Formula & System & Functional & Remark & Result \\
\hline
a-HfO2-coated a-InGa3Zn2O8 & added F atom (bonded to 1 Hf at 1.99 Å; 1.1 Å into the amorphous InGa3Zn2O8 from the interface) at an O vacancy with added F (charge +1; 1.1 Å into the amorphous InGa3Zn2O8 from the interface) in a stack & hybrid DFT (HSE06) & one small model of the interface; includes a wider rearrangement of the stack & q_IAO(F) in the ground state -0.50 e \\
amorphous In-Zn oxide (In:Zn = 5:1) & Zn atom (neighbours O at 2.02, 2.03, 2.05, 2.08 and 2.12 Å; nearest metal Zn at 2.92 Å; 3.69 Å from the defect) at interstitial H (charge +1; as a hydroxyl; nearest metals In at 2.7 Å, Zn at 2.7 Å, In at 2.8 Å, In at 2.9 Å and In at 3.2 Å) & DFT (r2SCAN) & such values missed their lab check; a learned potential made the glass; includes a lasting rearrangement of the glass & ⁶⁷Zn C_Q 19.7 MHz; η (EFG) 0.27 \\
the aqueous cleavage of the Si-O bond of Si-OH at a corner of the cage Si4O6, whose other corners bear H (a cluster model of SiO2) by water (helped by H3PO4) & 3 further explicit waters, etchant at 1 mol/L, associative path & ωB97M-V/SMD//B3LYP-D4 & this method missed its lab check & ΔEel(separated reactants → reactant complex) -41.0 kJ mol⁻¹; electronic energy of the first transition state (Si-O bond formation) relative to the separated reactants -14.3 kJ mol⁻¹; ΔE_elec of the first intermediate (adduct) vs. separated reactants -29.9 kJ mol⁻¹; ΔEel for separated reactants → TS3 (2 H transferred) -7.2 kJ mol⁻¹; electronic energy of the adduct (third intermediate) referenced to the infinitely separated reactants -33.6 kJ mol⁻¹; electronic energy of the fourth transition state (Si–O bond breaking) with respect to the isolated reactants -19.9 kJ mol⁻¹ \\
Rh occupying a single Si vacancy 3.1 Å below the δ-Ni2Si(100) surface with Ni termination & axis convention b < a < c & BEEF-vdW on rescaled rev-vdW-DF2 geometries & the same calculation in rev-vdW-DF2 missed its lab check on pure metals; the clean slab may be magnetic; a whole plane shifted sideways, so it may depend on the slab's size & substitution energy E_sub (Rh on the Si site, elemental solid reference states) 2.30 eV \\